Simulation summary

Within rev-vdW-DF2, CH2CCHC on Ru(10-15) is found to have a q_Bader(ads) of -0.89 e, a Δφ on adsorption at 1.35 nm² per adsorbate of -0.11 eV and a highest unscaled harmonic adsorbate frequency ω_max of 3104 cm⁻¹.
Within rev-vdW-DF2, MoO2I* on O-precovered Mo(110), 10.7 O nm⁻² (supercell area of 1.12 nm²) (remark: the layer rearranges into a higher form than its reference, and a lower one may exist; the layer has a lower arrangement that the search missed) is found to have a q_Bader(ads) of -1.30 e, an adsorption-induced work function change of -0.39 eV and a highest unscaled harmonic adsorbate frequency ω_max of 550 cm⁻¹.
N2 adsorbed on dehydrated a-SiO2 with strained, exposed Si sites and a free OH density of 1.4 nm⁻² (molecular adsorbate, areal density 0.69 nm⁻²) was studied in r²SCAN+rVV10 (remark: one small patch, and a learned potential made the glass; the surface is metastable, as it has a lower form), where its total Bader charge summed over the adsorbate atoms, net of nuclear charge equals 0.00 e and its E_vac(after adsorption) − E_vac(before adsorption) equals 0.01 eV.